Calculations on ordered Ge0.5Si4.5C [Cm, No. 8] with PET-OMAD-S (machine-learned potential) yield an enthalpy of formation of 0.16 eV atom⁻¹.
Calculations on YGaAlN3 [Cm] (+4.5% shear strain between [001] and [100]) with DFT (PBEsol) yield a mean nearest-neighbour (NN) spacing of 1.965 Å, a shortest Al–neighbor distance in the first coordination shell of 1.881 Å and a d_max from Al to its first coordination shell of 1.941 Å.
With RPBE, we obtain for AsBCrNi [Pm, No. 6] (under an applied pressure of 6 GPa) a DOS near EF (about ±0.2 eV) of 0.602 states/eV per atom.
Calculations on B1 indium arsenide with DFT (PBEsol) yield a DOS near EF (about ±0.2 eV) of 0.606 states/eV per atom and a mean Fermi velocity ⟨vF⟩ of 8.295 10⁵ m/s.